Q: What does r2SCAN+rVV10 give for cubic ZrN(100) on a cubic CsPbCl3(100) substrate (remark: this method failed a lab check: work of separation)?
A: The work of separation is 0.91 J/m².

Task: estimate the r2SCAN+rVV10 result for WC-type MoP(10-10) on a hexagonal Mg3BN3(10-10) substrate (remark: this method failed a lab check: work of separation).
Answer: work of separation 1.28 J/m²

Task: estimate the r2SCAN+rVV10 result for rhombohedral RhF3(01-12) on a hexagonal ZnO(10-10) substrate.
Answer: work of separation 1.38 J/m², shortest distance across 1.92 Å and interface dipole 2.11 eV

Task: estimate the r2SCAN+rVV10 result for a Li(110) coating on N-terminated Ta2N(−12−11).
Answer: work of separation 2.34 J/m², work of adhesion (at most twice the metal's surface energy) 1.10 J/m², contact angle 0 degrees and spacing 1.12 Å

Q: What does r2SCAN+rVV10 give for marcasite-type CuSe2(101) on a cubic TiW(100) [bcc (100)] substrate?
A: The work of separation is 4.51 J/m², the shortest distance across is 2.50 Å and the contact potential is 1.45 eV.

Q: What does r2SCAN+rVV10 give for cubic IrP3(110) on a cubic Li2Se(110) substrate?
A: The work of separation is 1.03 J/m², the shortest distance across is 2.48 Å and the interface dipole is 0.88 eV.

Q: What does r2SCAN+rVV10 give for cubic BeS(100) on a cubic SrS(100) substrate?
A: The work of separation is 0.89 J/m², the shortest distance across is 2.09 Å and the interface dipole is 2.01 eV.

Q: What does r2SCAN+rVV10 give for tetragonal CdSnAs2(101) on a tetragonal AgInSe2(101) substrate, lattice match 2?
A: The work of separation is 0.67 J/m², the shortest distance across is 2.57 Å and the interface dipole is -0.09 eV.

Task: estimate the r2SCAN+rVV10 result for F-43m BeTe(110) on I-42d CuInSe2(110), fit 2.
Answer: work of separation 0.23 J/m², shortest distance across 2.21 Å and interface dipole -0.22 eV

Q: What does r2SCAN+rVV10 give for tetragonal YB4(001) on a tetragonal W5Si3(100) substrate?
A: The work of separation is 3.31 J/m², the shortest distance across is 2.09 Å and the contact potential is 0.04 eV.

Task: estimate the r2SCAN+rVV10 result for cubic BN(110) on an orthorhombic MgB7(011) substrate.
Answer: work of separation 1.64 J/m², shortest distance across 1.60 Å and interface dipole 0.34 eV

Task: estimate the r2SCAN+rVV10 result for orthorhombic AlGaN2(110) [wurtzite (10-10)] on a trigonal ZrS2(0001) substrate.
Answer: work of separation 0.48 J/m², shortest distance across 2.47 Å and interface dipole 0.00 eV

Task: estimate the r2SCAN+rVV10 result for MAX-phase V2GaC(0001) on a monoclinic As2Te3(100) substrate (remark: this method failed a lab check: work of separation).
Answer: work of separation 2.99 J/m²

Q: What does r2SCAN+rVV10 give for cubic Laves phase YPt2(110) on a rhombohedral RbPrSe2(10-14) substrate (remark: this method failed a lab check: work of separation)?
A: The work of separation is 1.24 J/m².

Q: What does r2SCAN+rVV10 give for cubic GeTe(100) on a tetragonal CaHCl(001) substrate?
A: The work of separation is 0.23 J/m², the shortest distance across is 3.57 Å and the interface dipole is 0.09 eV.

Q: What does r2SCAN+rVV10 give for P63/mmc Hf(0001) on Cmcm V2B3(111)?
A: The work of separation is 4.44 J/m², the shortest distance across is 2.27 Å and the contact potential is -0.22 eV.

Q: What does r2SCAN+rVV10 give for cubic GeTe(111) on a rhombohedral MoS2(0001) substrate?
A: The work of separation is 0.32 J/m², the shortest distance across is 2.94 Å and the interface dipole is -0.20 eV.

Task: estimate the r2SCAN+rVV10 result for tetragonal CsAuCl3(112) on a pyrochlore La2Zr2O7(110) substrate.
Answer: work of separation 0.23 J/m², shortest distance across 2.79 Å and interface dipole 0.53 eV

Q: What does r2SCAN+rVV10 give for P6/mmm ScB2(0001) on P21/c ZnAs2(010) (remark: this method failed a lab check: work of separation)?
A: The work of separation is 2.55 J/m².

Q: What does r2SCAN+rVV10 give for cubic YMg(111) on a hexagonal C(0001) substrate?
A: The work of separation is 1.03 J/m², the shortest distance across is 2.56 Å and the contact potential is -1.53 eV.

Task: estimate the r2SCAN+rVV10 result for hexagonal MoSe2(0001) on a cubic ZnSe(110) substrate.
Answer: work of separation 0.24 J/m², shortest distance across 3.53 Å and interface dipole -0.02 eV

Task: estimate the r2SCAN+rVV10 result for cubic LaMg(100) on a monoclinic Co2Al9(001) substrate.
Answer: work of separation 2.47 J/m², shortest distance across 2.49 Å and contact potential -1.84 eV

Task: estimate the r2SCAN+rVV10 result for MAX-phase Zr2InN(0001) on a tetragonal ScVO4(101) substrate (remark: this method failed a lab check: work of separation).
Answer: work of separation 4.43 J/m²

Q: What does r2SCAN+rVV10 give for I-4 Ti3Ge(110) on P63/mmc Be(10-10)?
A: The work of separation is 3.64 J/m², the shortest distance across is 2.34 Å and the contact potential is -0.83 eV.

Q: What does r2SCAN+rVV10 give for rhombohedral RbErO2(0001) on a rhombohedral ZrCl2(0001) substrate?
A: The work of separation is 0.24 J/m², the shortest distance across is 3.55 Å and the interface dipole is -1.94 eV.

Task: estimate the r2SCAN+rVV10 result for hexagonal Nb3Te4(10-10) on an orthorhombic CaTiO3(100) substrate (remark: this method failed a lab check: work of separation).
Answer: work of separation 1.32 J/m²

Task: estimate the r2SCAN+rVV10 result for orthorhombic AuSn4(010) on a hexagonal LiPd(0001) substrate.
Answer: work of separation 1.96 J/m², shortest distance across 2.60 Å and contact potential -0.84 eV

Task: estimate the r2SCAN+rVV10 result for cubic ZrN(100) on an orthorhombic Cs2S3(110) substrate (remark: this method failed a lab check: work of separation).
Answer: work of separation 0.43 J/m²

Task: estimate the r2SCAN+rVV10 result for ferroelectric orthorhombic HfO2(110) on a half-Heusler VFeSb(110) substrate.
Answer: work of separation 1.74 J/m², shortest distance across 1.78 Å and interface dipole -1.27 eV

Q: What does r2SCAN+rVV10 give for P63/mmc Ti(0001) on P4/nmm ZrS(001)?
A: The work of separation is 2.95 J/m², the shortest distance across is 2.44 Å and the contact potential is 1.21 eV.

Task: estimate the r2SCAN+rVV10 result for an Al(001) coating on WSi2(110).
Answer: work of separation 2.81 J/m², work of adhesion (at most twice the metal's surface energy) 2.39 J/m², contact angle 0 degrees and spacing 2.17 Å

Q: What does r2SCAN+rVV10 give for hexagonal Hf(10-11) on a zircon-type ZrSiO4(100) substrate (remark: this method failed a lab check: work of separation)?
A: The work of separation is 1.92 J/m².